Calculated properties

## α-quartz SiO$_2$(0001) with a geminal silanol surface concentration of 9.7 × 10¹⁴ cm⁻², S atom (bonded to O and Si of the surface) of reacted atomic S (turned into HOS (with OH from the slab, on Si)), θ = 0.70 nm⁻²
HSE06 ΔSCF on r2SCAN+rVV10 geometries results
remark: not checked against measurements; other products may be lower
S 2p3/2 binding energy shift relative to S bonded to 2 H in gas-phase H$_2$S: -0.57 eV

## hydroxylated bixbyite Y$_2$O$_3$(111) substrate with 3.1 × 10¹⁴ bridging OH groups/cm², S atom (in CH3O3S; bonded to 3 O and C) of the adsorbed product of the step OH* + MeSO3H → O3SMe* + H2O, θ = 0.52 nm⁻²
HSE06 ΔSCF on r2SCAN+rVV10 geometries results
remark: not checked against measurements; the product may have lower forms
S 2p3/2 binding energy shift with respect to S bound to 3 O and one C in gaseous methanesulfonic acid: -1.67 eV